Simulation summary

K2Fe2SeS3 [P1] was studied in r2SCAN+rVV10, where its formation energy equals -1.0 eV per atom.
Within r2SCAN+rVV10 shifted to the HSE06 gap, C18H10Cl2O2 [P-1] is found to have a refractive index at long wavelengths of 1.90, an electronic permittivity of 3.59, a refractive index at 589 nm of 1.98, a birefringence at long wavelengths of 0.324, a birefringence at 589 nm of 0.403 and a Abbe number of 12.
Within r²SCAN, Co₄Ni [I4/m, tetragonal] (remark: metallic, and in good metals electrons carry most of the heat) is found to have an electronic thermal conductivity by Wiedemann Franz at 300 K (PBEsol) of 330 W/(m K), a bulk over shear modulus of 2.52, a longitudinal sound speed of 5.99 km/s, a transverse sound speed of 3.05 km/s, a mean sound speed of 3.42 km/s, a Debye temperature of 462 K and a minimum lattice thermal conductivity of 1.4 W/(m K).
HfZr7 [Immm] was studied in r²SCAN, where its unscreened plasma energy of free electrons equals 2.87 eV, its least unscreened plasma energy over polarisations equals 2.70 eV, its lowest plasmon equals 16.36 eV, its plasmonic quality −ε1/ε2 at 633 nm equals 0.14, its sunlight absorbed by an opaque piece equals 38 % and its daylight through a 10 nm film equals 19 %.